First-principles data

PBEsol ΔSCF on r2SCAN+rVV10 geometries run on bare Al(111) surface, C atom (in C12H10Co2O6; bonded to 2 C and 2 Co) of reacted dicobalt hexacarbonyl tert-butylacetylene (rearranged), coverage 0.91 per nm² (remark: not checked against measurements; other products may be lower; a charge-transfer final state, so the main line may lie higher) finished: core-level C 1s binding-energy shift (relative to C bonded to 2 C and 2 Co in gaseous CCTBA, after adding the adsorbate-free surface's work function) = -2.15 eV
PBEsol ΔSCF on r2SCAN+rVV10 geometries run on (0001) face of ruthenium with 25% of its hcp hollows filled by oxygen in a 2×2 superstructure, C atom (in C6H5S; bonded to H and 2 C, and to Ru of the surface; C-C 1.44 to 1.45 Å, C-surface Ru 2.20 Å; one of 3 alike) of reacted PhSH (split into C6H5S (on O and Ru) and H (on Ru)), coverage 0.99 per nm² (remark: not checked against measurements; other products may be lower) finished: core-level C 1s binding-energy shift (relative to C bonded to H and 2 C in gaseous PhSH, a mean over 3 such atoms, after adding the adsorbate-free surface's work function) = -1.01 eV